Simulation summary

Within DFT-LDA, the (11-20) surface of RbGeO₆I in No. 149 (film thickness 5.1 Å) (remark: doubtful: it includes the strain energy of another functional's geometry) is found to have a surface energy per unit area of 0.94 J m-2.
Ga substituting for Au (next to 6 Au, 6 La and 2 Sr) in SrLa5Au6 in C2/m (1 in 18) was studied in HSE06 hybrid DFT (remark: doubtful), where its energy of substitution equals 0.36 eV.
Within HSE12, a 2D form of O3-nickel dioxide (thickness of 2 layers) is found to have a calculated smallest valence-to-conduction band gap at the same k-point of 3.431 eV.
Within DFT (PBEsol), a neutral B monovacancy in tungsten diboride (WB₂) in No. 166 (calculated in a cell of 36 atoms) is found to have a density of states N(E) averaged over approximately E_F ± 0.4 eV of 0.229 states/eV per atom.
Within DFT (PBEsol), a neutral Rb monovacancy in Rb₂CaAgF₆ in No. 123 (calculated in a cell of 30 atoms) is found to have an average outward displacement of the defect's nearest neighbors of 0.122 Å and a largest host-atom relaxation distance of 0.199 Å.
Within DFT (PBEsol), a (110)-oriented slab of Ti₂NbCo (~8 Å thick, indexed on the ordered crystal's axes) is found to have a calculated band gap of 0.00 eV.
A Sb dopant on a Mg site in Mg₆TiO₈ in No. 225 (1 out of 24) was studied in DFT (PBEsol), where its highest spin moment of any atom equals 0.201 μB.
Within M08-HX, Ge₅Si₇ in No. 115 is found to have a calculated largest E_g near the Fermi energy of 2.883 eV and a calculated electronic gap between occupied and empty levels of 2.883 eV.
A neutral I monovacancy (next to 3 Ge) in a sheet of SrGe₂I₆ (calculated in a cell of 27 atoms) was studied in DFT (PBEsol), where its thickness between the outermost atoms equals 3.709 Å, its average outward displacement of the defect's nearest neighbors equals -0.141 Å and its largest host-atom relaxation distance equals 0.288 Å.
Within HSE12s, Sc₂ZnN in No. 63 is found to have a density of states N(E) averaged over approximately E_F ± 0.2 eV of 0.367 states/eV per atom.
The (1 1 0) surface of WRu₃CoSi₅ in No. 99 (film thickness 4.1 Å) was studied in SG4, where its work function equals 4.78 eV.
Ir substituting for Al in Al2O3 in Pbcn (1 in 16) was studied in HISS, where its calculated largest E_g near the Fermi energy equals 6.273 eV and its calculated electronic gap between occupied and empty levels equals 6.273 eV. As measured, undoped Al2O3 (α, R-3c) has a band gap of 8.8 eV (300 K).
Gd substituting for Ti in Ti2C in I41/amd (1 in 16) was studied in HSE06 hybrid DFT, where its density of states N(E) averaged over approximately E_F ± 0.4 eV equals 0.368 states/eV per atom, its electron spin polarization in an energy window around E_F equals -3.49 %, its total magnetic moment per cell equals 7.991 μB and its highest spin moment of any atom equals 7.050 μB.
A Te dopant on an I site in BaH₄O₂I₂ in No. 15 (1 out of 8) was studied in BEEF-vdW, where its total magnetic moment per cell equals 0.999 μB and its highest spin moment of any atom equals 0.390 μB.
Hf substituting for Ti in TiCr2 in Fd-3m (1 in 8) was studied in HISS, where its density of states N(E) averaged over approximately E_F ± 0.4 eV equals 0.373 states/eV per atom.
Within r²SCAN+rVV10+SOC, a neutral Al monovacancy (12-fold site) in BaPt₄Al₆ in No. 187 (calculated in a cell of 33 atoms) is found to have a density of states N(E) averaged over approximately E_F ± 0.4 eV of 0.370 states/eV per atom.
Within r²SCAN+SOC, ordered Zr₀.₆₂₅Ti₀.₃₇₅N in No. 123 is found to have a density of states N(E) averaged over approximately E_F ± 0.4 eV of 0.373 states/eV per atom.
A neutral Co-on-Hf antisite in HfZrCoSi2 in C2/m (30-atom cell) was studied in HSE06 hybrid DFT, where its electron spin polarization in an energy window around E_F equals 0.18 %, its total magnetic moment per cell equals 7.946 μB and its highest spin moment of any atom equals 1.930 μB.
A Ni dopant on an Ir site (next to 2 In and 10 Ir) in Ir₈In in No. 139 (1 out of 24) was studied in DFT (PBEsol), where its energy of substitution equals -0.17 eV.
Within HISS, a neutral Sc-on-Y antisite in LaYSc2O6 in Pmn21 (40-atom cell) is found to have a calculated largest E_g near the Fermi energy of 7.000 eV and a calculated electronic gap between occupied and empty levels of 7.000 eV.
Within DFT (PBEsol), the (1 0 0) surface of cerium gallate (CeGaO₃) in No. 62 (film thickness 8.2 Å) is found to have a surface energy per unit area of 1.07 J m-2.
Within PET-OMat-S (machine-learned potential), LaAgMoWO8 in I-4 is found to have a VRH shear modulus G of 19.60 GPa, a Young's modulus (Voigt–Reuss–Hill average) of 53.73 GPa, a second-order elastic constant C11 of 106.7 GPa, a second-order elastic constant C12 of 57.87 GPa, a second-order elastic constant C13 of 49.90 GPa and a second-order elastic constant C33 of 97.13 GPa.
BeCdZnTe3 in P3m1 was studied in DFT (PBEsol), where its mean atomic volume equals 27.9 Å^3/atom.
Within r2SCAN meta-GGA, the (0 1 0) surface of Zr₂Ta₂MoC₅ in No. 44 (film thickness 4.5 Å) (remark: doubtful) is found to have a density of states N(E) averaged over approximately E_F ± 0.2 eV of 0.307 states/eV per atom.